[r2SCAN] AlN in P63mc, (11-22) surface, wurtzite structure, 18.4 Å slab, relaxed in the 1×1 cell, a corrugated cut whose sides interlock by 0.31 Å, with Al outermost on one side and N on the other, on the side cut with Al outermost, for the outermost N atom (remark: may depend on the slab's thickness): outward displacement from the bulk site = -0.01 Å, lateral displacement from the bulk site = 0.21 Å, Bader charge = -2.31 e, shortest N-Al distance = 1.775 Å, atomic magnetic moment = 0.05 μB
[r2SCAN] BeO in P63mc, (10-10) surface, wurtzite structure, 18.7 Å slab, relaxed in the 1×1 cell, cut between atomic planes 1.56 Å apart, with Be and O outermost on both sides, for the Be atom 0.56 Å below the outermost atom: outward displacement from the bulk site = 0.17 Å, lateral displacement from the bulk site = 0.70 Å, Bader charge = 1.73 e, shortest Be-O distance = 1.564 Å
[PBEsol] cubic Al in Fm-3m, kink in the [011]-oriented step on the (100) surface, unreconstructed, from vicinal (11 -2 1), kink spacing 8.5 Å, terrace width 10.4 Å, averaged over Al atoms with coordination number 7 (cutoff 3.41 Å): outward displacement from the bulk site (normal to the vicinal surface) = -0.07 Å, mean change in its bond lengths from the bulk = -1.3 %